DFT results

At the DFT (r2SCAN) level, BaP2O6 (P212121) shows a F_vib including zero-point energy at 50 K of 92 meV atom⁻¹, a F_vib including zero-point energy at 100 K of 90 meV atom⁻¹, a F_vib including zero-point energy at 200 K of 80 meV atom⁻¹, a F_vib including zero-point energy at 298 K of 64 meV atom⁻¹, a F_vib including zero-point energy at 600 K of -17 meV atom⁻¹ and a F_vib including zero-point energy at 1000 K of -176 meV atom⁻¹. At the r2SCAN+rVV10 level, Ga₄InAgTe₈ (C2, no. 5) shows a F_vib including zero-point energy at 50 K of 21 meV atom⁻¹, a F_vib including zero-point energy at 100 K of 14 meV atom⁻¹, a F_vib including zero-point energy at 200 K of -14 meV atom⁻¹, a F_vib including zero-point energy at 298 K of -54 meV atom⁻¹, a F_vib including zero-point energy at 600 K of -219 meV atom⁻¹ and a F_vib including zero-point energy at 1000 K of -498 meV atom⁻¹.